First-principles data

Crystal; Symmetry; Case; Method; Remark; Result
PtI3; C2/c, No. 15; H_i defect, under the most favorable growth conditions for the defect; r²SCAN+rVV10 with HSE06 band edges; -; "formation energy (charge +1, Fermi level at VBM) 0.34 eV; formation energy (charge 0, Fermi level at VBM) 1.32 eV; formation energy (charge -1, Fermi level at VBM) 2.80 eV"
gamma-Ca2SiO4; Pnma, No. 62; Al_Si defect; HSE06 hybrid DFT; further charges may be stable; "(+/0) charge transition level above the VBM 0.63 eV; (+/0) charge transition level below the CBM 5.32 eV; (0/−) charge transition level above the VBM 1.15 eV; (0/−) charge transition level below the CBM 4.80 eV"